Computed values

When MAX-phase Ti2AlN (0001)/trigonal La2O3 (0001) is calculated with r2SCAN+rVV10 with HSE06 band edges (remark: this method failed a lab check: a barrier's change between two metals on one substrate), the barrier height ΦBn is 0.752 eV and the barrier height ΦBp is 4.52 eV.
We ran r2SCAN+rVV10 on the thallium monoselenide(100) surface in Fm-3m and found that its work function φ is 4.93 eV.
When La5P4Br in I4/m is calculated with r2SCAN+rVV10, the crystal density is 5.39 g/cm^3, the signed distance to the hull of all other phases (positive above) is 9 meV per atom, the E_coh is 5.55 eV/atom and the Fermi-level density of states is 0.33 per eV per atom.
When a film of cubic MgS (100) on pyroxene-type BiGaO3 (001) is calculated with r2SCAN+rVV10 with HSE06 band edges, the valence band offset (MgS relative to BiGaO3) is 1.15 eV and the conduction band offset (MgS relative to BiGaO3) is 2.04 eV.
We ran r2SCAN+rVV10 on a cubic ZrC (100)/cubic ZnS (110) junction, fit 2 and found that its minimum atom–atom distance between film and substrate is 1.84 angstrom and its interfacial dipole is -0.866 eV.
We ran r2SCAN meta-GGA on Sc3AlO2 in P63/mmc and found that its in-plane strain for the best simple symmetry-conserving match to (111)-oriented SrTiO3 is 0.8 %.
When dititanium carbide in Fd-3m (partner: Ru(0001)) is calculated with r2SCAN+rVV10, the adhesion energy per unit area on Ru(0001) calculated with r2SCAN+rVV10 is 5.86 J/m2.
When fcc Au (111)/monoclinic YNbO4 (010) is calculated with r2SCAN+rVV10 with HSE06 band edges (remark: this method failed a lab check: a barrier's change between two metals on one substrate), the barrier height ΦBn is 1.47 eV and the barrier height ΦBp is 3.71 eV.